crystal	symmetry	case	functional	mean phonon thermal conductivity κ_ph at room temperature calculated using r2SCAN with van der Waals corrections [W/(m·K)]	κ_lat along the lowest-conductivity axis (T = 300 K, BTE, r²SCAN) [W/(m·K)]	r2SCAN Boltzmann-transport lattice thermal conductivity anisotropy (highest/lowest direction) at room temperature	average frequency-normalised phonon linewidth at room temperature (Boltzmann transport, r2SCAN) [%]	coherence fraction κ_C/(κ_P + κ_C) at room temperature from r2SCAN BTE calculations [%]
ZnBe2Te3	Imm2	temperature: 300	Boltzmann equation in r²SCAN+rVV10	21.12	18.83	1.32	0.51	0.29
MgGa2Te4	I-4	temperature: 300	Boltzmann equation in r²SCAN+rVV10	4.14	3.68	1.37	0.90	1.00